Ge2Ga2O5 in P-3m1, at 1 GPa / rev-vdW-DF2 / calculated band gap: 0.68 eV
SnHfO4 in Cmmm, on the lattice of SnGeO4 / DFT-HSE06 / calculated smallest direct gap: 4.805 eV
GeSi6C in Pm, uniaxial strain ∥ [010]: +0.8% / MACE-MPA-0 (machine-learned potential) / energy relative to the unstrained cell: 0.289 meV/atom / uniaxial stress, positive in tension: 0.673 GPa
SnSSe, 2D sheet / DFT-PBEsol (remark: doubtful) / electron affinity: 5.39 eV